Crystal	Space group	System	Method	Remark	Result
Cd<sub>4</sub>Hg<sub>2</sub>S<sub>3</sub>TeSe<sub>2</sub>	Cm	-2.4% isotropic strain within the (001) plane	r2SCAN meta-GGA	-	lattice constant a 21.80 Å; lattice constant b 4.210 Å; lattice constant c 7.187 Å; density 6.205 g/cm³; mean distance to the nearest neighbour 2.564 Å; shortest distance from Te to its first shell of neighbours 2.755 Å
InGa5Sb6	P3m1	-	MACE-MPA-0+D3(BJ) (machine-learned potential)	-	volume 30 Å³/atom
BaIrZnIn	R3m	-	PET-OMAD-S (machine-learned potential)	-	bulk modulus 55 GPa
NiSnP	F-43m	-	r2SCAN meta-GGA	-	density 6.692 g/cm³; mean distance to the nearest neighbour 2.561 Å; lattice constant a 5.914 Å; mean distance from the Sn site to its 4 nearest neighbours 2.561 Å
MgCd<sub>2</sub>ZnS<sub>4</sub>	R3m	-	HSE03	-	calculated smallest direct gap 2.339 eV; hole mass (harmonic mean over directions) 0.522 m_e; shear modulus (Hill average) 21.52 GPa; Young's modulus (Hill average) 57.80 GPa; elastic constant C11 94.94 GPa; elastic constant C12 45.71 GPa
HfTaNiSi<sub>3</sub>	Amm2	-	HSE06 hybrid DFT	-	elastic Debye temperature 386.4 K
NaLiBe<sub>2</sub>P<sub>2</sub>	P-3m1	-	GGA-PBEsol	-	energy of formation -0.5 eV/atom
LiAgGa<sub>2</sub>S<sub>4</sub>	I-4	-	r2SCAN meta-GGA	doubtful	hole mass (harmonic mean over directions) 1.794 m_e
Ti<sub>3</sub>MoN<sub>2</sub>	Imma	-	GGA-PBEsol	-	energy of formation -1.2 eV/atom
Ni<sub>2</sub>CuAl<sub>5</sub>	Pm	-	GGA-PBEsol	without LO-TO splitting	top optical phonon 464 cm-1
InGa<sub>2</sub>BPN<sub>3</sub>	Cm	-	PET-OMAD-S (machine-learned potential)	without LO-TO splitting	top optical phonon 979 cm-1
1T-TiS<sub>2</sub>	-	-1% uniaxial strain parallel to [11-20]	GFN1-xTB (tight binding)	doubtful: it relaxed to a cell whose proportions differ from the given one's by over 8%; without LO-TO splitting	top optical phonon 313 cm-1